At the PBE+D3(BJ) level, trigonal ordered Mg0.375Zn0.625O [P3m1, no. 156] (-1% biaxial strain in the (11-20) plane) shows an electron effective mass m* of 0.27 m0. According to PBE+D3(BJ), tetragonal BAlN2 [P-4m2, no. 115] (-1.5% biaxial strain in the (001) plane) has an electron effective mass m* of 0.42 m0. At the GGA-PBEsol level, monoclinic In2B3N5 [C2, no. 5] (remark: doubtful) shows an electron effective mass m* of 0.54 m0. According to r2SCAN+D3(BJ), trigonal HfZr2S6 [P-3m1, no. 164] has an electron effective mass m* of 0.68 m0. According to GGA-PBE, rhombohedral LaBiAl2O6 [R32, no. 155] (+1.12% shear strain between [1-100] and [0001]) (remark: doubtful: the cells may differ in a second way, such as a distortion that only some of them made, so their differences needn't come from the stated change) has an electron effective mass m* of 0.36 m0. According to PBE+D3(BJ), trigonal ordered GaTe0.25Se0.5S0.25 [P3m1, no. 156] has an electron effective mass m* of 0.12 m0. According to GGA-PBEsol, tetragonal SnHfO2S [P4/mmm, no. 123] has an electron effective mass m* of 0.12 m0. At the PBE+D3(BJ) level, monoclinic ordered Ge1.5Si1.5N4 [Pm, no. 6] (-1% biaxial strain in the (001) plane) shows an electron effective mass m* of 0.37 m0. At the PW91 level, monoclinic Y3In2Al3N8 [Cm, no. 8] (-2.4% biaxial strain in the (001) plane, other dimensions held) shows an electron effective mass m* of 0.40 m0. At the GLLB-SC level, monoclinic ordered W0.5Mo0.5SSe [Pm, no. 6] (-3% biaxial strain in the (001) plane) (remark: doubtful) shows an electron effective mass m* of 0.47 m0. At the r2SCAN meta-GGA level, Al4Ge [R-3m] (remark: doubtful) shows an electron effective mass m* of 0.23 m0. At the r2SCAN meta-GGA level, NbVO5 [Cm] (+6.75% shear strain between [010] and [100]) shows an electron effective mass m* of 1.53 m0.